Computed values

According to r²SCAN, Ta2RhC (space group R-3m) has an interband contribution to ε_2 at 0.5 eV of 68, an interband contribution to ε_2 at 0.75 eV of 62, an interband contribution to ε_2 at 1 eV of 51, an interband contribution to ε_2 at 1.25 eV of 26, an interband contribution to ε_2 at 1.5 eV of 21 and an interband contribution to ε_2 at 2 eV of 23.
At the r²SCAN level, Tb2Ni3B6 (space group Cmmm) shows an interband contribution to ε_2 at 3 eV of 12 and an interband contribution to ε_2 at 5 eV of 6.3.
At the r²SCAN level, SrNi6Ga12 (space group R-3m) shows an interband contribution to ε_2 at 0.5 eV of 71, an interband contribution to ε_2 at 0.75 eV of 73, an interband contribution to ε_2 at 1 eV of 52, an interband contribution to ε_2 at 1.25 eV of 46, an interband contribution to ε_2 at 1.5 eV of 43 and an interband contribution to ε_2 at 2 eV of 26.
According to r2SCAN+rVV10, CsPd2Bi (space group Pmmn) has an interband contribution to ε_2 at 3 eV of 7.0 and an interband contribution to ε_2 at 5 eV of 4.8.